DFT results

crystal	symmetry	theory	remark	formation energy [eV per atom]
TiMo3Se2Te6	P3m1	N12	doubtful: it includes the strain energy of another functional's geometry	-0.50